Computed values

Within r2SCAN+U, NbTiO4 [P2_12_12] is found to have a density of 5.02 g/cm^3.